Computed values

Crystal; Symmetry; Method; Ta 5d orbital occupancy per atom; Occupied Ta 5d band center relative to the Fermi level [eV]; V 3d orbital occupancy per atom; Occupied V 3d band center relative to the Fermi level [eV]; Ga 4s orbital occupancy per atom; Occupied Ga 4s band center relative to the Fermi level [eV]
TaV4Ga3; Immm, #71; r2SCAN; 4.2; -2.49; 4.0; -1.55; 1.1; -7.23